- O atom adsorbed on Ru(0001) at a C2H5 precoverage of 2.9 nm⁻², slab cell with a surface area of 1.02 nm²: r2SCAN+rVV10//rev-vdW-DF2 (remark: the same calculation in rev-vdW-DF2 missed its lab check on clean surfaces; the search may have missed a lower arrangement of the layer) formation energy (reference species: H2O(g), H2(g)) -0.65 eV, change in E_ads with respect to the pristine surface (positive = less strongly bound) 0.07 eV
- amorphous InGaZnO4 (quenching rate = 270 K/ps) containing one interstitial O2 molecule, cavity-adjacent position occupied in the 0 charge state by spin-triplet O2, both O atoms uncoordinated by metal, εF at the CBM, chemical potential taken from O2 gas: HSE06 (remark: a learned potential made the glass; not checked against measurements, and a related check on crystals missed; without dispersion; one site in one model; includes a lasting rearrangement of the glass) defect formation energy, q = -1 -0.20 eV, defect formation energy, q = -2 -1.09 eV
- interstitial Cl in amorphous In-Ga oxide (In:Ga = 1:2), at a site where it rests at charge -1 as a chloride ion, with Cl bonded to Ga at 2.38 Å, In at 2.55 Å, In at 2.75 Å, Fermi level at the conduction band minimum, against ½Cl2: DD-PBE0 (remark: a learned potential made the glass; not checked against measurements; one site in one model; includes a lasting rearrangement of the glass) defect formation energy, q = -1 -0.99 eV
- HfN (Fm-3m), neutral Hf vacancy, rich limits set by the pure elements or spontaneous vacancies, ignoring other compounds: optB86b-vdW on r2SCAN geometries (remark: not checked against measurements) energy of formation at Hf-rich chemical potentials 1.66 eV, energy of formation at N-rich chemical potentials 0.00 eV
- cyclic C(CHC)CCCHCHCH adsorbed on the Mo(321) surface: RPBE//rev-vdW-DF2 (remark: the same calculation in rev-vdW-DF2 missed its lab check) formation energy (reference species: CH4(g), H2(g)) 9.03 eV
- CH3C(CH)NH2 on the Al/Ni-terminated (110) surface of NiAl: optB88-vdW//rev-vdW-DF2 (remark: the same calculation in rev-vdW-DF2 missed its lab check) E_form (ref. CH4(g), NH3(g), H2(g)) 2.68 eV
- an O vacancy near the interface of amorphous SiO2 on amorphous InGaZnO4, 5.6 Å into the amorphous SiO2 from interface 1, at a site bonded to 2 Si, Fermi level at the VBM of amorphous InGaZnO4, against O2 molecules: HISS (remark: one site in one model; not converged with the cell's size; not checked against measurements) formation energy (q = +2) -2.45 eV, formation energy (q = +1) 1.52 eV
- interstitial O in amorphous In-Ga-Zn-O with an In:Ga:Zn atomic ratio of 4:2:3, mean over sites, EF = Ec, versus ½O2: HSE06 (relaxed in HSE06) (remark: a learned potential made the glass; not checked against measurements, and a related check on crystals missed) defect formation energy, q = 0 0.90 eV, defect formation energy, q = -1 0.53 eV, defect formation energy, q = -2 -0.72 eV
- V_O near the interfaces of SiO2 on polar-terminated GaN, a-SiO2/GaN(0001) Ga-face, interface 1, 2.5 Å into the a-SiO2, site bonded to 2 Si, EF = E_VBM(GaN), O2 molecule reference: HSE06 (remark: one site in one model; a lower state of another sort isn't counted; the defect moves or rebonds away from this site; a charge may be bound only by the small cell; not checked against measurements) formation energy (q = +2) 1.83 eV
- CH3NHCH adsorbed on the Cu (111) facet: optB88-vdW//rev-vdW-DF2 (remark: the same calculation in rev-vdW-DF2 missed its lab check) E_form (ref. CH4(g), NH3(g), H2(g)) 2.69 eV
- an interstitial N2 molecule in amorphous In-Zn oxide (In:Zn = 1:5), at a site beside a void where it rests at charge 0 as an N2 molecule, with N bonded to Zn at 2.26 Å, and N bonded to Zn at 2.44 Å, Fermi level at the conduction band minimum, against N2 gas: r2SCAN (remark: a learned potential made the glass; not checked against measurements; without dispersion; one site in one model; includes a lasting rearrangement of the glass) defect formation energy, q = 0 1.32 eV
- Mo((CH3)3CN)(N(CH3)2)2 adsorbed on Mo/N-terminated β-Mo2N(001): rev-vdW-DF2 (remark: this method missed its lab check) formation energy (reference phases: Mo(s), CH4(g), NH3(g), H2(g)) 3.58 eV
- CH2CCH on Ru/Si-terminated RuSi(110) (CsCl prototype): r2SCAN+rVV10//rev-vdW-DF2 (remark: the same calculation in rev-vdW-DF2 missed its lab check) formation energy (reference species: CH4(g), H2(g)) 4.09 eV
- N-doped amorphous In-Zn-O (one N_O, In:Zn = 1:3), former O site (originally 3 × Zn at 1.98/2.03/2.04 Å, 1 × In at 2.06 Å), EF at CB edge, vs. 1/2 N2 and 1/2 O2: r2SCAN (remark: a learned potential made the glass; not checked against measurements, and a related check on crystals missed; a single hole may be bound too weakly; one site in one model) defect formation energy, q = 0 4.60 eV
- SiH2SiH2 adsorbed on Si-terminated CoSi2(111): rev-vdW-DF2 (remark: this method missed its lab check; a bond is so stretched that an adsorbate may be little more than its pieces; some starts fell apart, so it may be short-lived) formation energy (reference species: SiH4(g), H2(g)) -1.50 eV
- F on O's site in amorphous In-Ga-Zn oxide (In:Ga:Zn = 1:4:1), at an O site originally bonded to Ga at 1.83 Å, Ga at 1.87 Å, Ga at 1.97 Å, Fermi level at the conduction band minimum, against ½F2 and ½O2: r2SCAN (remark: a learned potential made the glass; not checked against measurements; one site in one model; the ion has left its site, so it's more like an interstitial near a neutral vacancy) defect formation energy, q = -1 0.92 eV